Computed values

At the r2SCAN level, Al-substituting Ta at the [001] symmetric tilt Σ5 (310) grain boundary in CsCl-type IrAl (preferred segregation site, areal solute density 1/0.85 nm⁻²) shows a nearest Ir neighbour distance from the Ta solute of 2.72 Å, a nearest Al neighbour distance from the Ta solute of 3.03 Å, a net Bader charge of the Ta solute of 1.71 e and a Voronoi volume of the Ta solute of 16.2 Å3.